r²SCAN run on LiLaBi2 (#129), (111) face finished: surface energy = 0.72 J m⁻²
r²SCAN+rVV10 run on BaAgInSn2 (#107), (110) face finished: surface energy = 0.79 J m⁻²